First-principles data

[LDA] Al2BiSbTe4 [P2/m], at p = 1 GPa: V/N = 26.3 Å³/atom